First-principles data

[r2SCAN+rVV10] Si(110), with one H on each top Si atom, band of the bend of SiH bonded to three Si (2 modes per cell) at the reacting site before the step Si-H* + HfCl4 → Si-HfCl3* + HCl, 1.3 nm² cell (remark: not checked against measurements; this method's intensities are noisy on Si and Ge, and weak ones by twofold or more): IR intensity per cell from the dynamic dipole normal to the surface = 1.4 km/mol
[HSE06-D3(BJ)] (101) facet of SiO2 (α-cristobalite) terminated by NH2 at an areal density of 4.9 nm⁻², band of the Si-N stretch of NH2 bonded to Hf and Si (mixed with the motion of the slab's own bonds; 2 modes per cell) at the reacting site after the step N-H* + HfCl4 → N-HfCl3* + HCl, supercell cross-section 1.6 nm² (remark: not checked against measurements; one of several forms of this termination; the product may have lower forms): IR intensity per cell from the dynamic dipole normal to the surface = 76 km/mol